Simulation summary

Crystal  System  Functional  Remark  Change from the bulk in the spacing between cation layers 1 and 2 (counted from the polarization's positive face) [%]  Change from the bulk in the spacing between cation layers 2 and 3 (counted from the polarization's positive face) [%]  Change from the bulk in the spacing between cation layers 3 and 4 (counted from the polarization's positive face) [%]
a free-standing (101) film of 4 cation layers cut from polar orthorhombic (Pca21) Hf0.5Zr0.5O2  polar axis c, Hf and Zr in alternate planes, 1×2 cell, with 1 × (O²⁻ added on the positive face and O²⁻ taken off on the negative face) per 74 Å² cell  r²SCAN+rVV10  not checked against measurements; it may have no barrier to the lower form; only metastable  -9.9  3.6  -7.3